DFT results

HSE12s gives Mo substituting for V in VCrB2 in Amm2 (1 in 7) a density of states within about 0.4 eV of the Fermi level of 0.329 states/eV per atom. r²SCAN gives cubic TaNb3Ni16Al4 in No. 215 a density of states within about 0.4 eV of the Fermi level of 0.831 states/eV per atom. PBEsol predicts that Hg-site Ga in orthorhombic Cu2HgSnS2Te2 in No. 42 (sublattice concentration 1/4) has a density of states within about 0.4 eV of the Fermi level of 0.218 states/eV per atom. LDA gives Pt3Al in P4/mbm a density of states within about 0.4 eV of the Fermi level of 0.543 states/eV per atom. r²SCAN gives In-site Si in rhombohedral CaInB2O6 in No. 148 (sublattice concentration 1/4) a density of states within about 0.4 eV of the Fermi level of 0.453 states/eV per atom. HSE06 gives Hf-site Nb in hexagonal Hf2Cr3Si in No. 194 (sublattice concentration 1/12) a density of states within about 0.4 eV of the Fermi level of 0.630 states/eV per atom. r2SCAN+SOC predicts that tetragonal BaMg4Ge3 in No. 123 has a density of states within about 0.4 eV of the Fermi level of 0.134 states/eV per atom. SCAN predicts that Nb3Au2 in I4/mmm has a density of states within about 0.4 eV of the Fermi level of 0.621 states/eV per atom. r²SCAN predicts that SrMg7Al5 in Cm has a density of states within about 0.4 eV of the Fermi level of 0.368 states/eV per atom. LDA gives Ti2Ru3IrAl2 in P4/mmm a density of states within about 0.4 eV of the Fermi level of 0.357 states/eV per atom. HSE06 gives a neutral Y interstitial in rhombohedral Y8SiSe3S4 in No. 166 (cell size N_atoms = 32) a density of states within about 0.4 eV of the Fermi level of 0.362 states/eV per atom. rMS-RPBEl predicts that TiAl3-type Pd3In in I4/mmm has a density of states within about 0.4 eV of the Fermi level of 0.613 states/eV per atom.